Simulation summary

MnFe4Ga (P-1) was studied in r2SCAN, where its modulus of elasticity in shear equals 66 GPa and its elastic modulus equals 171 GPa.

TiOF (Pmn21, no. 31) was studied in rev-vdW-DF2, where its volumetric mass density equals 3.97 g/cc, its formation energy with respect to competing phases equals 86 meV/atom and its Fermi-level density of states equals 0.48 per eV per atom. Experiment gives TiOF (rutile, P42/mnm) a density of 4.22 g/cm³ (X-ray density, X-ray cell).